Ga6N2PAs3 (space group P1), O substituting for N (site 2 of 2), 1 in 4 / r²SCAN / electronic density of states near the Fermi level (within about 0.4 eV): 0.108 states/eV per atom